Computed values

When PbAlO(AsO4) in C2/c, monoclinic is calculated with r²SCAN, the energy separation ΔE to the next valence band is 0.50 eV. We ran r²SCAN on K3PmSm2O6 in C2/m, monoclinic and found that its energy separation ΔE to the next valence band is 0.00 eV. When Ra2YO3Cl in P4/nmm, tetragonal is calculated with r²SCAN, the energy separation ΔE to the next valence band is 0.00 eV. We ran r²SCAN on RaSrInSbO6 in F-43m, cubic and found that its energy separation ΔE to the next valence band is 0.00 eV. We ran r²SCAN on RbNaReH9 in Pnma and found that its energy separation ΔE to the next valence band is 0.00 eV. When C12H18N4Se2 in C2/c, monoclinic is calculated with r2SCAN+rVV10, the energy separation ΔE to the next valence band is 0.11 eV. We ran r2SCAN+rVV10 on Ba2SnAs2 in P2_1/c, monoclinic and found that its energy separation ΔE to the next valence band is 0.00 eV. When LiTaO3 in R-3c is calculated with r²SCAN, the energy separation ΔE to the next valence band is 0.00 eV.